DFT results

Q: What does PBEsol + non-self-consistent spin-orbit coupling on rescaled r2SCAN geometries give for a freestanding 1.18 nm (001) film of niobium arsenide in I4_1md, tetragonal (8 atomic layers, unlike faces with the top one Nb-terminated, with 8.3 Cl atoms/nm² adsorbed in an ordered layer on the top face, 300 K, current along the more conductive in-plane <100> axis) (remark: not checked against measurements)?
A: The ballistic conductance per width G/W at -0.2 eV relative to the Fermi level is 8.52 G₀/nm, the ballistic conductance per width G/W at -0.1 eV relative to the Fermi level is 8.44 G₀/nm, the ballistic conductance per width G/W at +0.1 eV relative to the Fermi level is 5.73 G₀/nm and the ballistic conductance per width G/W at +0.2 eV relative to the Fermi level is 3.64 G₀/nm.

Q: What does r2SCAN+rVV10 give for the reaction F* + HfCl4 → Cl* + HfFCl3 on a-Al2O3 with 7.2 F/nm² (1.11 nm² cell) (remark: one patch of a glass that a learned potential made; other bonds change too; the slab has a lower form)?
A: The final-state (FS) bond length of the new Cl–Al bond is 2.11 Å.

Task: estimate the transition-state theory on r2SCAN+rVV10 result for the reaction O-H* + (O)2AlCl* → (O)3Al* + HCl (later ligand exchange; following O-H* + AlCl3 → O-AlCl2* + HCl and then O-H* + O-AlCl2* → (O)2AlCl* + HCl; the grafted Al is bonded to two O and one OH of the surface) on amorphous SiO2 with 4.1 OH per nm² (1.45 nm² cell) (remark: this method missed its lab check on barriers; one patch of a glass that a learned potential made; the products lie above the transition state).
Answer: log10 of the rate constant in s⁻¹ at 100 °C 0.3, log10 of the rate constant in s⁻¹ at 200 °C 3.0, log10 of the rate constant in s⁻¹ at 300 °C 4.8 and log10 of the rate constant in s⁻¹ at 400 °C 6.0

Q: What does HSE06 give for one extra H2O molecule (intact or dissociated into two OH groups) in low-density a-InGaZnO4 (4.75 g/cm³) (at a site beside a void where it rests at charge 0 as two hydroxyls, with O bonded to Ga at 1.89 Å, Ga at 2.19 Å, and O bonded to Zn at 1.88 Å, In at 2.20 Å) (remark: a learned potential made the glass; not checked against measurements, and a related check on crystals missed; one site in one model; includes a lasting rearrangement of the glass)?
A: The energy difference ΔE (two hydroxyls minus intact molecule) is -0.30 eV.